Formula; System; Functional; Remark; Result
clean TiN(100) surface; "reaction Mo(PhEt)2 → C16H19Mo* + H* (by C-H scission, on the surface's metal atoms; Mo(PhEt)2 = bis(ethylbenzene)molybdenum) at a full inhibitor layer of pyridine (bound by pyridine → C5H4N* + ½ H2; 4.5 per nm²), 1.78 nm² of surface per supercell"; r²SCAN+rVV10; "its electronic state is in doubt; other bonds change too; the inhibitors move aside, over an unknown barrier"; "Bader net atomic charge of the reacting Ti at the saddle point 1.91 e; Bader net atomic charge of the reacting C at the saddle point -0.31 e; Bader net atomic charge of the reacting H at the saddle point 0.19 e"
clean anatase TiO2(101); "etch step *TiF2 + HF(g) → *TiF2-F + H (on 1 O) (HF splitting its H-F bond; once the site has reacted with 2 HF), periodic surface cell, 1.16 nm² in area"; r²SCAN+rVV10; -; "QTAIM charge of the reacting Ti atom in the transition state 2.43 e; QTAIM charge of the reacting O atom in the transition state -1.15 e; QTAIM charge of the reacting F atom in the transition state -0.76 e; QTAIM charge of the reacting H atom in the transition state 0.71 e"
bare C54-TiSi2(001); "reaction Hf(NMe2)4 → C8H23HfN4* + H* (by C-H scission; Hf(NMe2)4 = tetrakis(dimethylamido)hafnium) at a full inhibitor layer of 3-hexyne (bound by hexyne → C6H9* + H*; 2.6 per nm²), 1.57 nm² cell"; r²SCAN+rVV10; the slab has a lower form; "Bader net atomic charge of the reacting Ti at the saddle point 1.38 e; Bader net atomic charge of the reacting Si at the saddle point -0.05 e; Bader net atomic charge of the reacting C at the saddle point 0.58 e; Bader net atomic charge of the reacting H at the saddle point -0.41 e"